one N atom replacing one O atom in a-InGaZnO4 (where the host O had one 1.83 Å bond to Ga and two bonds to Zn of 1.93 and 1.96 Å) was studied in HISS (remark: a learned potential made the glass; not checked against measurements, and a related check on crystals missed; one site in one model), where its reaction energy of filling the O vacancy (negative if favourable) (from ½N2, charge 0 when empty and -1 when filled, Fermi level at the conduction band minimum) equals -0.09 eV and its reaction energy of filling the O vacancy (negative if favourable) (from ½N2, charge +2 when empty and -1 when filled, Fermi level at the conduction band minimum) equals -0.19 eV.